compound & symmetry & system & theory & remark & defect formation energy [eV] \\
\hline
NbNi4Al5 & P4/mmm & neutral vacant Nb site, 40-atom supercell, elemental reference states & BEEF-vdW & doubtful: it includes the strain energy of another functional's geometry & 1.65 \\
TlGeVCl6 & P312 & neutral H at an interstitial site, 27-atom supercell, elemental reference states & MACE-MPA-0 (machine-learned potential) & - & 0.67 \\
Hf3NbCN2 & Imm2 & neutral vacant Hf site (site 2 of 3), 35-atom supercell, elemental reference states & PET-OMAD-S (machine-learned potential) & - & 3.50 \\
Pt3Cu & C2/m & neutral vacant Pt site (next to 12 Pt), supercell of 36 atoms, under platinum-rich conditions & HSE & doubtful: it includes the strain energy of another functional's geometry & 0.61 \\
TlSe-type InGaSe2 & I4/mcm & neutral He interstitial, 32-atom cell, from the pure elements & GGA-PBEsol & - & 0.90 \\
Ta3W3Mo & Cm & neutral vacant Mo site, 28-atom supercell, elemental reference states & r²SCAN & - & 4.07 \\
ordered Zr0.875Ti0.125N & P4/mmm & neutral vacant N site (site 3 of 4), 32-atom supercell, elemental reference states & r²SCAN+SOC & - & 3.34 \\
ordered Sn0.2Ge0.8S0.2Se0.8 & Cm & neutral Se interstitial, 30-atom supercell, elemental reference states & r²SCAN & - & 1.11 \\
L12 CrPd3 & Pm-3m & neutral H at an interstitial site, supercell of 32 atoms, under chromium-rich conditions & GGA-PBEsol & - & -0.04 \\
Ta6RhPt5 & Immm & neutral Pt-on-Ta antisite (next to 6 Pt, 2 Rh and 4 Ta), 36-atom supercell, elemental reference states & GGA-PBEsol & - & 0.24 \\
W5MoN6 & P3m1 & neutral vacant N site (site 2 of 6), 48-atom supercell, elemental reference states & GGA-PBEsol & - & 1.78 \\
BaRh3Ge2 & Imma & neutral vacant Rh site (site 1 of 2), 36-atom supercell, elemental reference states & optB88-vdW & doubtful: it includes the strain energy of another functional's geometry & 0.67 \\
V3W3N4 & P4mm & neutral W vacancy (site 3 of 3), 40-atom cell, from the pure elements & r²SCAN & doubtful & -0.45 \\
Ta2CN & P-3m1 & neutral vacant Ta site (next to 3 C and 3 N), 32-atom supercell, elemental reference states & GGA-PBEsol & - & 3.79 \\
Nb5Ge2Sb & I4/mcm & neutral H at an interstitial site, 32-atom supercell, elemental reference states & HSE & doubtful: it includes the strain energy of another functional's geometry & -0.45 \\
ordered In0.5Al0.5P0.125As0.875 & R3m & neutral vacant In site (site 1 of 4), 48-atom supercell, elemental reference states & DFT-LDA & doubtful: it includes the strain energy of another functional's geometry & 3.47 \\
CsLiTeCl6 & P312 & neutral Cs interstitial, 27-atom cell, from the pure elements & r²SCAN & - & -1.51 \\
ScFe2CP & Cmcm & neutral Fe vacancy, 30-atom cell, from the pure elements & HSE & doubtful: it includes the strain energy of another functional's geometry & 1.10 \\
NaSr4B3N6 & Im-3m & neutral vacant N site, 28-atom supercell, elemental reference states & r²SCAN+D3(BJ)-ATM & - & 4.33 \\
LiGaI4 & I-4 & neutral Ga vacancy, 48-atom cell, from the pure elements & r²SCAN & - & 3.92 \\
NpSbTe & P4/nmm & neutral vacant Np site, 24-atom supercell, elemental reference states & SevenNet-0 (machine-learned potential) & - & 2.11 \\
Au2Cu4Sn3Bi3 & P3m1 & neutral B at an interstitial site, 36-atom supercell, elemental reference states & rev-vdW-DF2 & doubtful: it includes the strain energy of another functional's geometry & 2.57 \\
In3Al4As5Sb2 & Cm & neutral Al-on-Sb antisite (next to 3 Al and 1 In), 42-atom cell, from the pure elements & PET-MAD-S 1.6 (machine-learned potential) & - & 2.48 \\
YMnSi & Pnma & neutral Si-on-Mn antisite, 24-atom supercell, elemental reference states & HSE & doubtful: it includes the strain energy of another functional's geometry & 0.47 \\